Computed values

compound  space group  system  functional  remark  Seebeck coefficient (1e+18 cm⁻³ doping, 900 K) [uV/K]  Seebeck coefficient (1e+19 cm⁻³ doping, 900 K) [uV/K]  Seebeck coefficient (1e+20 cm⁻³ doping, 900 K) [uV/K]  Seebeck coefficient (1e+21 cm⁻³ doping, 900 K) [uV/K]
Na2ZnV2O7  P-421m  electrons  r2SCAN with spin–orbit coupling  The electrons are so heavy that they may hop rather than move in bands, which the calculation assumes  -846  -648  -449  -248